Computed values

We ran r2SCAN on Pt₃Pd₃Mn₂ in Pmmm, #47 and found that its rigidity modulus is 68.4 GPa, its Young modulus is 183 GPa, its ν is 0.34, its volumetric mass density is 14.1 g/cm³, its bulk modulus (K) is 190 GPa and its elastic anisotropy (universal index) is 0.69. When PdLuGe in Imm2, #44 is calculated with r2SCAN, the rigidity modulus is 50.2 GPa, the Young modulus is 132 GPa, the ν is 0.32, the volumetric mass density is 10.6 g/cm³, the bulk modulus (K) is 118 GPa and the elastic anisotropy (universal index) is 0.28. We ran r2SCAN on Co₃Ni₆S₈ in Imm2, #44 and found that its rigidity modulus is 42.4 GPa, its Young modulus is 110 GPa, its ν is 0.30, its volumetric mass density is 5.30 g/cm³, its bulk modulus (K) is 92.5 GPa and its elastic anisotropy (universal index) is 0.35. When Pd₂Eu₃ in R-3, #148 is calculated with r2SCAN, the rigidity modulus is 16.9 GPa, the Young modulus is 44.3 GPa, the ν is 0.31, the volumetric mass density is 8.04 g/cm³, the bulk modulus (K) is 39.3 GPa and the elastic anisotropy (universal index) is 0.10.